Calculated properties

r2SCAN+rVV10 run on NbIr3 (111) [Pm-3m] on an AlF3 (0001) [R-3c] substrate (remark: this method failed a lab check: work of separation) finished: work of separation = 1.01 J/m²
r2SCAN+rVV10 run on Pm-3m MgAu(100) on P6/mmm BaAg5(11-21) finished: work of separation = 2.03 J/m², shortest distance across = 2.71 Å, contact potential = 1.48 eV